DFT results

Pt₄O₄SeS₃ (P3m1)
functional: rVV10
calculated band gap: 0.5 eV

Al₆As₅P (010) surface (Cm), 12.1 Å film
functional: HSE06@PBE
calculated band gap: 1.7 eV